DFT results

Task: estimate the PBEsol+D3(BJ) result for the (100) surface of BiPO4 in Cmcm (10.5 Å film).
Answer: ionisation energy 7.32 eV

Task: estimate the HSE06 result for the (100) surface plane of antiperovskite Sr3GeO in Pnma (14.2 Å thick film).
Answer: ionisation energy 1.92 eV

Task: estimate the PBEsol result for the (010) surface plane of barium nickel tetrafluoride in Cmc21 (14.4 Å thick film).
Answer: ionisation energy 5.58 eV

Task: estimate the SG4 result for the (11-20) surface plane of MgLa2NbO6 in R-3 (11.4 Å thick film).
Answer: ionisation energy 3.23 eV